DFT results

According to mBEEF, orthorhombic Fe2Ni3Pd3 (space group Pmmm) (-1% biaxial strain in the (001) plane) has a density of states within about 0.2 eV of the Fermi energy of 0.582 states/eV per atom, a spin polarization near EF of -54.84 % and a highest spin magnetic moment among all atomic sites of 3.344 μB.
According to LDA, tetragonal GePb4S5 (space group I4) has an electron band mass of 0.31 m_0.